With GGA-PBEsol, we obtain for Au6Sn3Bi in Cmc21, orthorhombic (remark: without LO-TO splitting) a highest phonon wavenumber at q = 0 (without LO–TO splitting) of 161 1/cm.
Calculations on the (100) surface of CoNiInSb in P21 (9.7 Å film) with GGA-PBEsol yield a surface energy per unit area of 0.82 J/m2.